Computed values

Task: estimate the PBE result for NbAl [P-6m2].
Answer: lowest optical phonon at the zone centre (negative if imaginary) 172.5 cm⁻¹

Q: What does SevenNet-l3i5+D3(BJ) (machine-learned potential) give for Na2TaNbO6 [P4mm]?
A: The lowest optical phonon at the zone centre (negative if imaginary) is -76.69 cm⁻¹.

Q: What does r2SCAN+SOC give for Hg2ZnTe3 [C2]?
A: The lowest optical phonon at the zone centre (negative if imaginary) is 25.15 cm⁻¹.

Task: estimate the PBEsol result for lithium aluminum disulfide (LiAlS2) [Pmmm].
Answer: lowest optical phonon at the zone centre (negative if imaginary) -49.59 cm⁻¹

Task: estimate the PBEsol result for hcp nickel [P63/mmc].
Answer: lowest optical phonon at the zone centre (negative if imaginary) 142.3 cm⁻¹

Task: estimate the GFN1-xTB (tight binding) result for CaF2-type cobalt disilicide (+2.4% strain along the [111] axis, no transverse cell relaxation).
Answer: lowest optical phonon at the zone centre (negative if imaginary) 279.9 cm⁻¹

Q: What does PBEsol give for a sheet of CuBr2?
A: The lowest optical phonon at the zone centre (negative if imaginary) is 15.05 cm⁻¹.

Task: estimate the MACE-MPA-0 (machine-learned potential) result for ordered Mg0.75Zn0.25Se [P-6m2].
Answer: lowest optical phonon at the zone centre (negative if imaginary) -74.49 cm⁻¹

Task: estimate the PET-OMat-S (machine-learned potential) result for TiSn3S4Te4 [R3m].
Answer: lowest optical phonon at the zone centre (negative if imaginary) 39.45 cm⁻¹

Q: What does PET-OMat-S+D3(BJ) (machine-learned potential) give for Mg5S3SeTe [Imm2]?
A: The lowest optical phonon at the zone centre (negative if imaginary) is 40.97 cm⁻¹.

Task: estimate the PBE result for Nb2S5 [C2/m].
Answer: lowest optical phonon at the zone centre (negative if imaginary) -110.8 cm⁻¹

Task: estimate the PET-OMat-S (machine-learned potential) result for CoPdGeSi [Pmm2].
Answer: lowest optical phonon at the zone centre (negative if imaginary) 131.2 cm⁻¹

Task: estimate the SevenNet-0 (machine-learned potential) result for PdAuSn8 [C222].
Answer: lowest optical phonon at the zone centre (negative if imaginary) 18.82 cm⁻¹

Task: estimate the PBE result for HgZnSSe [R3m] (+3% equibiaxial strain in (0001), other strain components zero).
Answer: lowest optical phonon at the zone centre (negative if imaginary) 38.25 cm⁻¹

Task: estimate the PET-OMAD-S (machine-learned potential) result for H2TiWO6 [R3].
Answer: lowest optical phonon at the zone centre (negative if imaginary) -1410 cm⁻¹

Task: estimate the PET-OMat-S (machine-learned potential) result for LuPt5 [P6/mmm].
Answer: lowest optical phonon at the zone centre (negative if imaginary) -33.37 cm⁻¹

Q: What does MACE-MPA-0 (machine-learned potential) give for Li2Cr2CS [P4mm]?
A: The lowest optical phonon at the zone centre (negative if imaginary) is 130.9 cm⁻¹.

Q: What does r2SCAN give for TlIn2 [P6/mmm] (remark: doubtful: differences from other cells or methods may come from unequal k-meshes, smearings or other settings)?
A: The lowest optical phonon at the zone centre (negative if imaginary) is 27.25 cm⁻¹.

Q: What does PET-OMat-S (machine-learned potential) give for NbCo2 [Fd-3m]?
A: The lowest optical phonon at the zone centre (negative if imaginary) is 27.33 cm⁻¹.

Task: estimate the PBE result for ordered W0.5Mo0.5O3 [P4mm] (external pressure of 9 GPa).
Answer: lowest optical phonon at the zone centre (negative if imaginary) -602.4 cm⁻¹

Task: estimate the PET-OMAD-S (machine-learned potential) result for PbC3 [P-4m2].
Answer: lowest optical phonon at the zone centre (negative if imaginary) -34.67 cm⁻¹

Task: estimate the MACE-MPA-0 (machine-learned potential) result for Ti2HfCN2 [I4/mmm].
Answer: lowest optical phonon at the zone centre (negative if imaginary) 167.8 cm⁻¹

Task: estimate the MACE-MPA-0 (machine-learned potential) result for Ta6Co7 mu phase.
Answer: lowest optical phonon at the zone centre (negative if imaginary) 52.51 cm⁻¹

Q: What does LDA give for In3PAs2 [I-4m2]?
A: The lowest optical phonon at the zone centre (negative if imaginary) is 50.32 cm⁻¹.